* In6Te3SeS2 [P1]: PBEsol+D3 (remark: doubtful: it includes the strain energy of another functional's geometry) energy of formation -0.43 eV per atom
* tungsten tantalum vanadium carbide W$_2$TaVC$_4$ [R$\bar{3}$m, No. 166]: HSE06 energy of formation -0.18 eV per atom
* Ba-Pt-Li compound BaPt$_2$Li$_4$ [I4/mmm, No. 139]: MACE-MPA-0 (machine-learned potential) energy of formation -0.37 eV per atom
* Cd$_2$HgSeTe$_2$ [C2, No. 5]: LAK (remark: doubtful: it includes the strain energy of another functional's geometry) energy of formation -0.37 eV per atom
* ScAlTa2O8 [Cmmm]: WC energy of formation -3.24 eV per atom
* Mo2SSeTe2 [Pm]: HSE06 (remark: doubtful: it includes the strain energy of another functional's geometry) energy of formation -0.48 eV per atom
* Au$_4$H$_4$SeS$_3$ [Cm, No. 8]: PET-OMat-S+D3(BJ) (machine-learned potential) energy of formation -0.11 eV per atom
* ordered SnS$_{1.5}$Se$_{0.5}$ [P3m1, No. 156]: LDA (remark: doubtful: it includes the strain energy of another functional's geometry) energy of formation -0.31 eV per atom
* ordered PdAl$_{0.75}$In$_{1.25}$ [P$\bar{4}$3m, No. 215]: TM energy of formation -0.35 eV per atom
* lithium copper gallium selenide LiCuGa$_2$Se$_4$ [I$\bar{4}$2m, No. 121]: PET-OMat-S (machine-learned potential) energy of formation -0.68 eV per atom
* GaAl$_3$N$_3$As [Amm2, No. 38]: HSE06 (remark: doubtful: it includes the strain energy of another functional's geometry) energy of formation -0.75 eV per atom
* potassium lithium beryllium telluride KLiBeTe$_2$ [P3m1, No. 156]: PET-OMAD-S+D3(BJ) (machine-learned potential) energy of formation -0.70 eV per atom
* Ga3Al2N3Sb2 [R3m]: r²SCAN energy of formation -0.39 eV per atom
* GeBiTe$_3$ [R$\bar{3}$, No. 148]: rMS-RPBEl (remark: doubtful: it includes the strain energy of another functional's geometry) energy of formation -0.14 eV per atom
* In$_6$P$_5$Sb [C222, No. 21]: r²SCAN energy of formation -0.33 eV per atom
* aluminum rhodium fluoride AlRhF$_6$ [R$\bar{3}$, No. 148]: vdW-DF energy of formation -2.82 eV per atom
* titanium tungsten ruthenium carbide TiWRuC [P$\bar{6}$m2, No. 187]: OFR2 energy of formation -0.39 eV per atom
* Li-Mg-Hf-Ir compound LiMg$_2$Hf$_3$Ir$_6$ [Immm, No. 71]: PBEsol energy of formation -0.72 eV per atom
* ZnIn$_2$Te$_2$Se$_2$ [C2, No. 5]: MACE-MPA-0 (machine-learned potential) energy of formation -0.50 eV per atom
* EuLiSF [P4/nmm]: PBEsol energy of formation -2.49 eV per atom
* vanadium copper silicide V$_2$CuSi [P4/mmm, No. 123]: RPA@r²SCAN energy of formation -0.22 eV per atom
* Mg2Cd2Se3S [Pmm2]: LDA energy of formation -0.91 eV per atom
* ruthenium silicide RuSi$_2$ [Fm$\bar{3}$m, No. 225]: MACE-MPA-0 (machine-learned potential) energy of formation -0.26 eV per atom [observed: RuSi2 (phase not stated): formation enthalpy = -16 kcal/mol, or -0.231 eV/atom (298 K)]
* Mo-Ni compound MoNi$_3$ [Pmmm, No. 47]: PBEsol energy of formation -0.03 eV per atom